Computed values

4H-SiC, C-site Fe (Fe$_\text{C}$), 4H stacking, cubic-like k site of C, charge +1, 1 unpaired electron, Fe relaxed away from the site like an interstitial beside a vacancy, free-carrier–phonon scattering omitted, defect density 1×10²⁰ cm⁻³, averaged over crystal directions by PBEsol (partly with r²SCAN force constants) + T-matrix and Boltzmann transport (remark: the same calculation in r2SCAN missed its lab check on dopants that give free carriers; the defect's scattering is probably a little low; leaves out scattering by the defect's spin or reorientation; may not be converged in the phonon mesh; from a small supercell, whose images affect the defect strongly) -> k$_L$ (T = 200 K) 181 W/mK, k$_L$ (T = 400 K) 93.4 W/mK, k$_L$ (T = 600 K) 68.1 W/mK